Calculated properties

| crystal | space group | system | functional | quadrupole coupling eQVzz/h of ⁶⁷Zn [MHz] | net spin on the atom (in its Voronoi cell) [electrons] |
|---|---|---|---|---|---|
| wurtzite ZnO | P63mc | Bi on Zn's site, charge +2, spin 1/2, about C3v symmetry, nucleus: Zn with 4 O at 1.92 to 2.05 Å, 2.05 Å from the atom with the most spin, mean of 6 alike | r²SCAN on HSE06 geometries | 19.6 | 0.003 |
| AlN | - | Ti_Al–Zn_Al center, charge +1, spin 1/2, about Cs symmetry, nucleus: Zn with 4 N at 1.95 to 2.21 Å, part of the defect, 2.21 Å from the atom with the most spin | PBEsol on HSE06 geometries | 40.4 | 0.060 |